Calculated properties

1. GaAl2As3 [Imm2], (100) surface, 4.1 Å film: HSE06@PBE IP 5.93 eV
2. zinc blende BiIn, (110) facet, slab thickness = 9.7 Å: PBEsol IP 4.18 eV
3. lithium gallium telluride (LiGaTe2), (11-20)-oriented film, slab thickness of about 11 Å, indexed in the ordered cell, Te atoms nearest the surface replaced with S: r2SCAN IP 5.39 eV
4. Bi3Sb4ScSe4Te8, nanosheet: PBE (remark: doubtful) IP 5.33 eV